Computed values

Q: What does HSE06 give for a Si vacancy defect near the (111) Si/SiO2 interface (4.9 Å into Si from interface 1, 4-fold Si-coordinated site) (remark: one site in one model; a nearby site is lower; a lower state of another sort isn't counted; this method missed its lab check)?
A: The (0/-1) charge transition level above the Si VBM is 0.81 eV, the energy from the 0/-1 defect level up to the conduction band minimum of silicon is 0.32 eV, the thermodynamic charge-state transition energy (0/-1) measured from the valence band top of amorphous SiO2 is 4.31 eV and the depth of the (0/-1) defect level below the conduction band edge of amorphous SiO2 is 3.16 eV.

Task: estimate the HISS result for interstitial O near the interface of HfO2/SiO2 on Si(001) (0.6 Å into Si from interface 1, upper Si(001)/SiO2 interface, 2 Si bonds at q = 0, 2 Si bonds at q = -2) (remark: one site in one model; one charge is only metastable; its rebonding leaves an atom further out short of a bond; not converged with the cell's size; its depth differs with its charge; the same calculation in HSE06 missed its lab check).
Answer: (-1/-2) charge transition level above the Si VBM 1.57 eV

Task: estimate the HSE06 result for a V_O–NH complex near the HfO2/Si(001) interface (0.3 Å into amorphous HfO2 from interface 1, the upper Si(001) face against HfO2) (remark: one site in one model; the passivant doesn't stay bonded at the defect; includes a wider rearrangement of the stack; its depth differs with its charge; this method missed its lab check).
Answer: (+2/0) charge transition level above the Si VBM 0.96 eV